- single Mo adatom at a B step (with a triangular microfacet) of fcc Co(111): transition-state theory on r²SCAN+rVV10 with RPBE's prefactor (remark: this method missed its lab check on barriers; the adatom is metastable, as it's lower once it enters or rearranges the surface; functionals disagree on its spin; only a scale, as the barrier is under 3 kT) edge-diffusion jump rate per path along the base of the step at 250 °C 7.4e+10 s⁻¹, edge-diffusion jump rate per path along the base of the step at 400 °C 1.4e+11 s⁻¹